DFT results

When GaAlO3 in Pna21 is calculated with r²SCAN, for one domain at 0 K, the magnitude of the longitudinal piezoelectric coefficient d_33 along c is 3.6 pC/N.

When SiC3 in #186 is calculated with r²SCAN, for one domain at 0 K, the magnitude of the longitudinal piezoelectric coefficient d_33 along c is 0.2 pC/N.

We ran r²SCAN, for one domain at 0 K on wurtzite LiF in #186 and found that its magnitude of the longitudinal piezoelectric coefficient d_33 along c is 31.1 pC/N.